Formula & Symmetry & System & Functional & Result \\
\hline
monoclinic S5 Sn3 & C2/m, monoclinic & - & r2SCAN+rVV10 & mass per unit volume 4.19 g/cm^3; energy relative to competing phases 33 meV atom⁻¹; cohesive energy of the solid 3.71 eV/atom \\
Ti2ReO6 & P21/c & - & r2SCAN+U & mass per unit volume 6.58 g/cm^3 \\
orthorhombic Co1 Cs1 F6 Ni1 & Imma, orthorhombic & - & r2SCAN+U & mass per unit volume 4.45 g/cm^3 \\
BiTi2O6 & C2/c & - & r2SCAN+rVV10 & mass per unit volume 6.34 g/cm^3; energy relative to competing phases 42 meV atom⁻¹; cohesive energy of the solid 5.89 eV/atom \\
monoclinic Ni1 Te4 Ti1 & P2/m, monoclinic & - & r2SCAN+rVV10 & mass per unit volume 7.00 g/cm^3; energy relative to competing phases 110 meV atom⁻¹; cohesive energy of the solid 3.74 eV/atom; D(E$_F$) 0.44 per eV per atom \\
triclinic Cr1 Li4 Nb1 O12 W2 & P1, triclinic & - & r2SCAN+U & mass per unit volume 6.01 g/cm^3; energy relative to competing phases 27 meV atom⁻¹ \\
CoAl2Se4 & P-42c & - & r2SCAN+rVV10 & mass per unit volume 4.37 g/cm^3; energy relative to competing phases 4 meV atom⁻¹; cohesive energy of the solid 4.12 eV/atom \\
triclinic Ba1 Cr1 Mn1 O6 & P$\bar{1}$, triclinic & - & r2SCAN+U & mass per unit volume 4.36 g/cm^3; energy relative to competing phases 59 meV atom⁻¹ \\
orthorhombic Fe1 Ru1 Si1 & Cmcm, orthorhombic & - & r2SCAN & mass per unit volume 8.23 g/cm^3; energy relative to competing phases 103 meV atom⁻¹; cohesive energy of the solid 5.56 eV/atom; D(E$_F$) 0.59 per eV per atom \\
ScMoN2 & R-3 & - & r2SCAN & mass per unit volume 6.36 g/cm^3; energy relative to competing phases 58 meV atom⁻¹; cohesive energy of the solid 6.12 eV/atom; D(E$_F$) 0.49 per eV per atom \\
monoclinic As4 Ca4 Hf1 & C2/m, monoclinic & - & r2SCAN & mass per unit volume 4.59 g/cm^3; cohesive energy of the solid 4.21 eV/atom; D(E$_F$) 0.018 per eV per atom \\
orthorhombic La1 Mo3 N5 & Cmcm, orthorhombic & - & r2SCAN & mass per unit volume 8.01 g/cm^3; energy relative to competing phases 239 meV atom⁻¹; cohesive energy of the solid 5.63 eV/atom; D(E$_F$) 0.62 per eV per atom \\
trigonal Al3 Fe1 Pd2 & P$\bar{3}$m1, trigonal & - & r2SCAN & mass per unit volume 7.10 g/cm^3; energy relative to competing phases 43 meV atom⁻¹; cohesive energy of the solid 4.60 eV/atom; D(E$_F$) 0.34 per eV per atom \\
cubic Ga1 Mn1 Mo2 & Fm$\bar{3}$m, cubic & - & PBEsol & mass per unit volume 9.45 g/cm^3; energy relative to competing phases 319 meV atom⁻¹; D(E$_F$) 1.14 per eV per atom \\
BaV4Sb12 & Im-3 & - & r2SCAN & mass per unit volume 6.61 g/cm^3; energy relative to competing phases 71 meV atom⁻¹; cohesive energy of the solid 3.24 eV/atom; D(E$_F$) 0.60 per eV per atom \\
rhombohedral Cd1 Cs2 I6 Sr1 & R3, rhombohedral & - & r2SCAN+rVV10 & mass per unit volume 4.13 g/cm^3; energy relative to competing phases 82 meV atom⁻¹; cohesive energy of the solid 2.81 eV/atom \\
orthorhombic Al2 Hf1 Te5 & Cmcm, orthorhombic & - & r2SCAN+rVV10 & mass per unit volume 5.25 g/cm^3; energy relative to competing phases 43 meV atom⁻¹; cohesive energy of the solid 3.99 eV/atom; D(E$_F$) 0.09 per eV per atom \\
monoclinic Ge1 Ir2 O6 & P2$_1$/c, monoclinic & - & r2SCAN & mass per unit volume 10.00 g/cm^3; energy relative to competing phases 9 meV atom⁻¹; cohesive energy of the solid 5.14 eV/atom; D(E$_F$) 0.33 per eV per atom \\
monoclinic Co3 Nb1 P2 & P2$_1$/m, monoclinic & - & r2SCAN+rVV10 & mass per unit volume 7.91 g/cm^3; energy relative to competing phases -3 meV atom⁻¹; cohesive energy of the solid 5.51 eV/atom; D(E$_F$) 0.38 per eV per atom \\
orthorhombic Au1 Cr1 Cu1 O5 & Pna2$_1$, orthorhombic & - & r2SCAN+U & mass per unit volume 5.55 g/cm^3; energy relative to competing phases 45 meV atom⁻¹ \\
monoclinic Ba3 N3 Y1 & P2$_1$/m, monoclinic & - & r2SCAN & mass per unit volume 5.48 g/cm^3; energy relative to competing phases 153 meV atom⁻¹; cohesive energy of the solid 4.37 eV/atom \\
orthorhombic P2 Sr2 Ta1 & Pmmn, orthorhombic & - & r2SCAN & mass per unit volume 5.53 g/cm^3; energy relative to competing phases 139 meV atom⁻¹; cohesive energy of the solid 4.66 eV/atom; D(E$_F$) 0.49 per eV per atom \\
La2Rh3C2 & Cm & - & r2SCAN & mass per unit volume 8.06 g/cm^3; energy relative to competing phases 146 meV atom⁻¹; cohesive energy of the solid 6.05 eV/atom; D(E$_F$) 0.74 per eV per atom \\
monoclinic Cu7 In1 Zn7 & P2$_1$/m, monoclinic & no spin & r2SCAN & mass per unit volume 8.40 g/cm^3; cohesive energy of the solid 2.76 eV/atom; D(E$_F$) 0.244 per eV per atom \\